First-principles data

r²SCAN predicts that Zr4RhSi (space group I422) has an interband ε2 (3 eV) of 14 and an interband ε2 (5 eV) of 9.9.

r²SCAN predicts that Ca4Mg3Ir2 (space group C2/m) has an interband ε2 (0.5 eV) of 56, an interband ε2 (0.75 eV) of 46, an interband ε2 (1 eV) of 29, an interband ε2 (1.25 eV) of 21, an interband ε2 (1.5 eV) of 18 and an interband ε2 (2 eV) of 10.

r²SCAN predicts that NbPdAl (space group I4mm) has an interband ε2 (0.5 eV) of 14, an interband ε2 (0.75 eV) of 25, an interband ε2 (1 eV) of 32, an interband ε2 (1.25 eV) of 42, an interband ε2 (1.5 eV) of 32 and an interband ε2 (2 eV) of 23.

r²SCAN predicts that Zr12AuIn3 (space group P4/mmm) has an interband ε2 (0.5 eV) of 68, an interband ε2 (0.75 eV) of 70, an interband ε2 (1 eV) of 53, an interband ε2 (1.25 eV) of 41, an interband ε2 (1.5 eV) of 31 and an interband ε2 (2 eV) of 20.

r²SCAN gives Zr3Pd2CuZn3 (space group P-62m) an interband ε2 (3 eV) of 11 and an interband ε2 (5 eV) of 9.4.

r²SCAN gives Ca3Y3ScS8 (space group R-3m) an interband ε2 (0.5 eV) of 6.1, an interband ε2 (0.75 eV) of 2.1, an interband ε2 (1 eV) of 0.86, an interband ε2 (1.25 eV) of 0.59, an interband ε2 (1.5 eV) of 0.30 and an interband ε2 (2 eV) of 0.49.

r²SCAN predicts that PdAg (space group Pmmn) has an interband ε2 (3 eV) of 10 and an interband ε2 (5 eV) of 4.6.

r²SCAN predicts that Sc2TiPd3 (space group Cmmm) has an interband ε2 (0.5 eV) of 45, an interband ε2 (0.75 eV) of 28, an interband ε2 (1 eV) of 28, an interband ε2 (1.25 eV) of 28, an interband ε2 (1.5 eV) of 17 and an interband ε2 (2 eV) of 8.2.

r²SCAN gives Y2Pt4InSi3 (space group P-4m2) an interband ε2 (3 eV) of 8.6 and an interband ε2 (5 eV) of 8.6.

r²SCAN gives YNi2Ga3 (space group P6/mmm) an interband ε2 (0.5 eV) of 79, an interband ε2 (0.75 eV) of 26, an interband ε2 (1 eV) of 13, an interband ε2 (1.25 eV) of 9.5, an interband ε2 (1.5 eV) of 9.6 and an interband ε2 (2 eV) of 18.

r2SCAN+rVV10 gives CdBi2 (space group C2/m) an interband ε2 (3 eV) of 10 and an interband ε2 (5 eV) of 3.0.

r²SCAN predicts that TbMnSi (space group P4/nmm) has an interband ε2 (3 eV) of 11 and an interband ε2 (5 eV) of 9.0.